Computed values

We ran PBEsol on HSE06 geometries on a Be dopant on an Al site adjacent to a Ti dopant on an Al site in AlN (charge -1, spin 1/2, about Cs symmetry, nucleus: Al with 4 N at 1.87 to 1.92 Å, 3.26 Å from the atom with the most spin, mean of 2 alike) (remark: the sign means little, as η is near 1) and found that its ²⁷Al quadrupolar coupling constant is 3.08 MHz.

We ran r²SCAN on HSE06 geometries on a C dopant on an O site adjacent to an Y dopant on an Al site in alpha-Al2O3 [R-3c, no. 167] (charge 0, spin 1, about C1 symmetry, nucleus: Al with 5 O at 1.84 to 2.02 Å and 1 C at 2.10 Å, 2.1 Å from the atom with the most spin) and found that its ²⁷Al quadrupolar coupling constant is -3.99 MHz and its site spin magnetisation (Voronoi-cell integration) is 0.053 electrons.